DFT results

At the r2SCAN level, Co₁₃Ni₃ (Amm2) shows a largest atomic moment of 1.94 μB, a magnetisation of 1.74 T, a size of the spin polarisation at Fermi level of 65 % and a lead of parallel spins over the best other order of 137 meV per magnetic atom.

According to r2SCAN, Fe₃Al₂Si₃ (P1̄) has a density of 5.31 g/cm³, an energy above competing phases of -14 meV/atom and a cohesive energy of 4.69 eV/atom.

According to r2SCAN, Ti₂Ge₃ (Cmce) has a calculated band gap of 0.00 eV.

According to r2SCAN, the (11-20) surface of Mn2Ga3 (P-3m1) has a surface energy of 1.14 J/m².

According to r2SCAN, Cu₃Mo₂O₉ (P1̄) has a density of 4.65 g/cm³, an energy above competing phases of 2 meV/atom and a cohesive energy of 4.99 eV/atom.

At the r2SCAN level, Cu₂SiS₃ (P2₁/c) shows a bulk modulus of 56 GPa.

As measured, AlAs (F-43m) has a density of 3.717 g/cm³ (zincblende, 300 K) and a cohesive energy of 774 kJ/mol (zincblende, 298 K, atomization enthalpy from thermochemical data). At the r2SCAN level, zinc-blende AlAs (F-43m) shows a density of 3.70 g/cm³ and a cohesive energy of 3.86 eV/atom.

According to r2SCAN, a (101̄1)-oriented CaBe₂As₂ surface (P3̄m1) has an ionization energy of 3.87 eV.

At the r2SCAN level, NiAs-type FeSb (P63/mmc) shows a bulk modulus of 72 GPa.

According to r2SCAN, AgZn₂GaSe₄ (I4̄) has a density of 5.45 g/cm³, an energy above competing phases of 21 meV/atom and a cohesive energy of 3.02 eV/atom.

At the r2SCAN level, Sr4H7 (P-43m) shows a shear modulus of 23 GPa and a Young's modulus of 56 GPa.

At the r2SCAN level, the (102) surface of Ca3Ga2O6 (I4/mmm) shows a surface energy of 1.08 J/m².

According to r2SCAN, FeAl12 (Im-3) has a magnetic moment of 0.00 μB per atom.

At the DD-r2SCANH with spin-orbit coupling level, SbPO₄ (P2₁/m) shows a calculated band gap of 6.75 eV.

At the r2SCAN level, CaCu5-type ThNi₅ shows a magnetic moment of 0.23 μB per atom.

According to r2SCAN, a (001)-oriented LiLa₄NiO₈ surface (Cmmm) (remark: may be polar) has a surface energy of 1.26 J/m².

At the r2SCAN+D4 level, a (110)-oriented P₄Se₅ surface (Pna2₁) shows an ionization energy of 5.82 eV.

According to r2SCAN+rVV10, a (201)-oriented RhPS surface (P2₁3) (remark: may be polar) has a surface energy of 2.03 J/m².

At the r2SCAN+rVV10 level, CaFeC (P4/nmm) (remark: the magnetic order is undecided) shows a largest atomic moment of 1.11 μB, a magnetisation of 0.00 T, a size of the spin polarisation at Fermi level of 0.00 % and a lead of parallel spins over the best other order of -2 meV per magnetic atom.

At the HSE06 level, ZnSO₄ (I4̄) shows a calculated least direct gap of 7.23 eV.

At the r2SCAN with spin-orbit coupling, self-consistent level, MgMnO₃ (R3̄) shows a self-consistent anisotropy constant K in r2SCAN of 0.17 MJ/m³ and a self-consistent anisotropy energy per magnetic atom in r2SCAN of 0.052 meV.

At the r2SCAN level, a (140)-oriented TiFeSi surface (P6̄2m) shows a work function of 4.24 eV.

According to r2SCAN+rVV10, Ag3SbO4 (C2221) has a magnetic moment of 0.00 μB per atom.

According to r2SCAN+rVV10, CaPb (P4/mmm) has a magnetic moment of 0.00 μB per atom.

At the r2SCAN level, ordered LiTa₀.₁₂₅Nb₀.₈₇₅O₃ (R3) shows a density of 4.99 g/cm³, an energy above competing phases of 0 meV/atom and a cohesive energy of 6.16 eV/atom.

At the r2SCAN level, Ti2CdC (P63/mmc) shows a shear modulus of 70 GPa and a Young's modulus of 178 GPa.

According to r2SCAN, PrTl₇ (Fm3̄m) (spin-restricted) has a density of 11.24 g/cm³ and a states at Fermi level of 0.476 per eV per atom.

According to r2SCAN, Fe₃Rh₄Ga (P4/mmm) has a magnetic moment of 1.65 μB per atom.

According to r2SCAN, a (110)-oriented Ru₃PdGa₄ surface (P4/mmm) has a surface energy of 1.68 J/m².

According to r2SCAN+rVV10, Mg₂ZnTe₃ (Cc) has a formation energy of -0.85 eV per atom.

According to r2SCAN+U, Sr₂FeAlO₆ (P4/mmm) has a shear modulus of 102 GPa and a Young's modulus of 252 GPa.

According to r2SCAN, a (101̄1)-oriented NaInSe₂ surface (R3̄m) has a surface energy of 0.40 J/m².